transition state in the aqueous cleavage of the Hf-O bond of Hf(OH)3-OHf(OH)3 (a cluster model of HfO2) by OH⁻, 2 further explicit waters, etchant at 1 mol/L, hydrolysis; at this point: Hf-O breaks | B3LYP-D4/C-PCM | Hf-O distance (bond to the leaving group): 3.287 Å | magnitude of the imaginary frequency: 87 cm-1
the fourth transition state in the aqueous cleavage of the Hf-O bond of Hf(OH)3-OHf(OH)3 (a cluster model of HfO2) by H2PO4⁻, 3 further explicit waters, etchant at 1 mol/L, a path on which the metal first binds the new group; at this point: Hf-O breaks | B3LYP-D4/C-PCM | Hf-O distance (bond to the leaving group): 3.245 Å | magnitude of the imaginary frequency: 85 cm-1
product complex of the gas-phase reaction Hf(CH3O)3Cp + SiF(OH)(OSiH3)2 → Hf(OSiF(OSiH3)2)(CH3O)2Cp + CH3OH, singlet; second reactant: a molecular model of a silanol beside a fluoride; surface modeled: silica | ωB97X-D3(BJ) | Hf-O distance (bond that the reaction breaks): 2.38 Å | Hf-O Mayer bond order (bond that the reaction breaks): 0.34 | H-O distance (bond that the reaction breaks): 1.97 Å | H-O Mayer bond order (bond that the reaction breaks): 0.04 | Hf-O distance (bond that the reaction forms): 2.05 Å | Hf-O Mayer bond order (bond that the reaction forms): 0.71
third transition state in the aqueous cleavage of the Hf-O bond of Hf(OH)3-OTi(OH)3 (a cluster model of doped or mixed HfO2) by HCl, 3 further explicit waters, etchant at 1 mol/L, its parts already together, a path on which the metal first binds the new group; at this point: Hf-O breaks | B3LYP-D4/C-PCM | Hf-O distance (bond to the leaving group): 3.224 Å | magnitude of the imaginary frequency: 98 cm-1
intermediate 2 of the aqueous Hf(OH)2F-OHf(OH)3 + H3PO4 reaction (Hf-O bond breaking, cluster model of HfO2), 3 further explicit waters, etchant at 1 mol/L, a path on which the metal first binds the new group; at this point: with the bond whole and a new group other than water on the metal | B3LYP-D4/C-PCM | Hf-O distance (bond to the leaving group): 2.383 Å
the transition state of the gas-phase reaction Hf(CH3O)3Cp + SiH3OH → Hf(OSiH3)(CH3O)2Cp + CH3OH, singlet path; second reactant: a molecular model of a lone silanol, in its smallest model; surface modeled: silica | ωB97X-D3(BJ) | Hf-O distance (breaking bond): 2.15 Å | Hf-O Mayer bond order (breaking bond): 0.59 | H-O distance (breaking bond): 1.17 Å | H-O Mayer bond order (breaking bond): 0.49 | Hf-O distance (forming bond): 2.28 Å | Hf-O Mayer bond order (forming bond): 0.45
the third transition state in the aqueous cleavage of the Hf-O bond of Hf(OH)3-OSi(OH)3 (a cluster model of a silicate of Hf) by HF2⁻, 3 further explicit waters, etchant at 1 mol/L, a path on which the metal first binds the new group; at this point: 2 H transfers | B3LYP-D4/C-PCM | Hf-O distance (bond to the leaving group): 2.232 Å | magnitude of the imaginary frequency: 744 cm-1
second transition state in the aqueous cleavage of the Hf-O bond of Hf(OH)3-OTi(OH)3 (a cluster model of doped or mixed HfO2) by H2O2 (keeping its O-O bond), 3 further explicit waters, etchant at 1 mol/L, a path on which the metal first binds the new group; at this point: Hf-O forms and 2 H transfers | B3LYP-D4/C-PCM | Hf-O distance (bond to the leaving group): 2.137 Å | magnitude of the imaginary frequency: 517 cm-1 | Hf-O distance (forming bond): 2.119 Å | angle between the forming bond and the bond to the leaving group: 90 degrees
first intermediate in the aqueous cleavage of the Hf-O bond of Hf(OH)3-OZr(OH)3 (a cluster model of doped or mixed HfO2) by H3PO4, 3 further explicit waters, etchant at 1 mol/L, a path on which the metal first binds the new group; at this point: with the bond whole and a new group other than water on the metal | B3LYP-D4/C-PCM | Hf-O distance (bond to the leaving group): 2.028 Å
third transition state in the aqueous cleavage of the Hf-O bond of Hf(OH)3-OZr(OH)3 (a cluster model of doped or mixed HfO2) by HF2⁻, 3 further explicit waters, etchant at 1 mol/L, a path on which the metal first binds the new group; at this point: 2 H transfers | B3LYP-D4/C-PCM | Hf-O distance (bond to the leaving group): 2.137 Å | magnitude of the imaginary frequency: 856 cm-1
gas-phase reaction HfCpCl3 + Si(OH)(NH2)3 → Hf(OSi(NH2)3)Cl3 + CpH, second reactant: a molecular model of a silanol on nitride; surface modeled: silicon nitride | ωB97X-D3(BJ) (remark: the new group bends back onto the metal, which a surface may not allow) | Hf-O distance (new bond in the first product): 1.96 Å | Hf-O Mayer bond order (new bond in the first product): 1.05 | Hirshfeld charge on the Hf in the first product: 0.66 e
second transition state in the aqueous cleavage of the Hf-O bond of Hf(OH)3-OAl(OH)2(H2O) (a cluster model of doped or mixed HfO2) by H3PO4, 3 further explicit waters, etchant at 1 mol/L, a path on which the metal first binds the new group; at this point: H transfer | B3LYP-D4/C-PCM | Hf-O distance (bond to the leaving group): 2.142 Å | magnitude of the imaginary frequency: 38 cm-1